Computed values

Task: estimate the PBEsol result for PtPd2NiGe4 (space group Pm) (uniaxially strained by +3% along [001]).
Answer: density of states within about 0.2 eV of the Fermi level 0.314 states/eV per atom, energy relative to the unstrained cell 4.793 meV/atom and uniaxial stress, positive in tension 3.510 GPa

Task: estimate the r2SCAN result for LaCoIr (space group Imma) (at 10 GPa).
Answer: density of states within about 0.2 eV of the Fermi level 0.824 states/eV per atom

Q: What does HSE06 give for SrFe2Se6 (space group P-31m) (at 0.5 GPa) (remark: doubtful: the cell's symmetry or starting geometry may have kept it from a lower structure)?
A: The density of states within about 0.2 eV of the Fermi level is 0.196 states/eV per atom, the spin polarisation near the Fermi level is -35.75 % and the largest spin moment on one atom is 2.630 μB.

Task: estimate the rMS-RPBEl result for Cr3Si-type Mo3Si (biaxially strained by +1.5% in the (001) plane) (remark: doubtful).
Answer: density of states within about 0.2 eV of the Fermi level 0.498 states/eV per atom

Task: estimate the PBEsol result for V5MoRu4 (space group P4/mmm).
Answer: density of states within about 0.2 eV of the Fermi level 1.191 states/eV per atom, shear modulus (Hill average) 105.1 GPa, Young's modulus (Hill average) 278.9 GPa, elastic constant C11 409.8 GPa, elastic constant C12 196.0 GPa and elastic constant C13 198.1 GPa

Task: estimate the optB86b-vdW result for Hf7Mo (space group I4/mmm).
Answer: density of states within about 0.2 eV of the Fermi level 1.495 states/eV per atom

Task: estimate the r2SCAN result for WCoRu3 (space group Cm) (uniaxially strained by +1% along [001]).
Answer: density of states within about 0.2 eV of the Fermi level 0.940 states/eV per atom, energy relative to the unstrained cell 1.225 meV/atom and uniaxial stress, positive in tension 3.049 GPa

Task: estimate the mBEEF result for La4Al2O (space group I4/mmm).
Answer: density of states within about 0.2 eV of the Fermi level 0.601 states/eV per atom

Q: What does vdW-DF-cx give for AgCu2F4 (space group P-42m) (under an applied pressure of 1 GPa)?
A: The density of states within about 0.2 eV of the Fermi level is 0.693 states/eV per atom, the spin polarisation near the Fermi level is -96.36 % and the largest spin moment on one atom is 0.368 μB.

Q: What does r2SCAN give for Pt8Ge (space group I4/mmm)?
A: The density of states within about 0.2 eV of the Fermi level is 0.975 states/eV per atom.

Task: estimate the MS-PBEl result for PtNiAl2 (space group I-4m2).
Answer: density of states within about 0.2 eV of the Fermi level 0.232 states/eV per atom, mean Fermi velocity 7.942 10⁵ m/s and energy relative to the Fm-3m structure 56.07 meV/atom

Q: What does optB88-vdW give for Ni8Si (space group I4/mmm)?
A: The density of states within about 0.2 eV of the Fermi level is 1.242 states/eV per atom, the spin polarisation near the Fermi level is -41.76 % and the largest spin moment on one atom is 0.314 μB.

Task: estimate the rVV10 result for AgCuPdSn (space group Pmmm).
Answer: density of states within about 0.2 eV of the Fermi level 0.399 states/eV per atom and mean Fermi velocity 8.363 10⁵ m/s

Q: What does LDA give for SiTe2 (space group P6_3/mmc) (remark: doubtful)?
A: The density of states within about 0.2 eV of the Fermi level is 0.593 states/eV per atom.

In experiments on MnTe2 (pyrite, Pa-3), the ordered moment is 5 μB (for Mn).
Task: estimate the SOGGA11 result for MnTe2 (space group Cmce).
Answer: density of states within about 0.2 eV of the Fermi level 0.568 states/eV per atom, spin polarisation near the Fermi level 30.34 % and largest spin moment on one atom 3.241 μB

Q: What does SCAN give for Pb2HgS3 (space group I4/mmm)?
A: The density of states within about 0.2 eV of the Fermi level is 0.088 states/eV per atom.